First-principles data

With r2SCAN meta-GGA, we obtain for an Ag atom occupying a Ni lattice site (Ag_Ni) in PtNi₂Cu₅ in No. 55 (1 in 8) an electronic density of states near the Fermi level (within about 0.4 eV) of 0.698 states/eV per atom.
With HSE06 hybrid DFT, we obtain for a (112̄0)-oriented surface of ScZrN₂ in No. 166 (6.4 Å film) an electron work function of 2.58 eV.
With r2SCAN meta-GGA, we obtain for a (010)-oriented surface of IrIn in No. 12 (4.4 Å film) an electronic density of states near the Fermi level (within about 0.2 eV) of 0.773 states/eV per atom.
Calculations on I substituting for S (site 1 of 4) in 8H-ZnS in P63mc (1 in 32) with HSE06 hybrid DFT yield a computed energy separation between the highest filled and lowest empty states of 0.000 eV.
With DFT (PBEsol), we obtain for BaCa₂Sn in No. 63 (remark: without LO-TO splitting) a top zone-centre optical mode of 178 cm-1.
Calculations on HfPdZn₄ in No. 123 with MS-PBEl yield an electronic density of states near the Fermi level (within about 0.2 eV) of 0.447 states/eV per atom.
With r2SCAN+SOC, we obtain for BaCuBi in No. 109 an electronic density of states near the Fermi level (within about 0.2 eV) of 0.079 states/eV per atom.
Calculations on a neutral Ga vacancy (next to 3 As and 1 P) in Ga3Al4P6As in R3m (56-atom cell) with HSEsol (remark: doubtful: the moment doesn't fit the electron count, so bands are partly filled on this k-mesh) yield a computed largest spacing between adjacent energy levels near the Fermi level of 0.628 eV, a computed energy separation between the highest filled and lowest empty states of 0.000 eV, a total magnetic moment per cell of 1.5 μB and a maximum site-projected spin moment of 0.401 μB.
With optB86b-vdW, we obtain for a neutral S-on-W antisite defect (S_W) (6-fold site) in a sheet of WSTe (36-atom cell) an electron affinity (EA) of 4.35 eV.
With DFT (PBEsol), we obtain for a (100)-oriented surface of AuCu₂Zn in No. 119 (7.5 Å film) an electron work function of 4.66 eV.
Calculations on the (100) surface of stannite Cu2HgGeS4 in I-42m (8.2 Å film) with HSE12 yield a computed band gap of 0.00 eV. In the lab, bulk Cu2HgGeS4 (high-temperature orthorhombic, Pmn21) shows a band gap of 1.6 eV.
With rev-vdW-DF2, we obtain for PtPdSeS₃ in No. 8 a formation energy of -0.35 eV atom⁻¹.